Simulation summary

According to ωB97M-V//ωB97X-D3(BJ), the gas-phase dissociation CF3CF=CHF⁺ → CF3CFCH + F⁺ (parent molecule: (Z)-1,2,3,3,3-pentafluoropropene) (remark: not checked against measurements) has a dissociation energy at 0 K of 12.29 eV.